Computed values

Compound	System	Functional	Remark	Elastic constant C11 [GPa]	Elastic constant C22 [GPa]	Elastic constant C33 [GPa]	Elastic constant C23 [GPa]	Elastic constant C13 [GPa]	Elastic constant C12 [GPa]
vacancy-compensated Yb-doped Pca2₁ HfO2, Yb on 6.25% of cation sites and vacancies on 1.56% of O sites	unstressed, one Hf30Yb2O63 special quasi-random structure, single-domain, long axis labelled 1, positive 3 along the polarization relative to the fluorite parent phase	r²SCAN+rVV10	not checked against measurements	393	401	397	132	120	155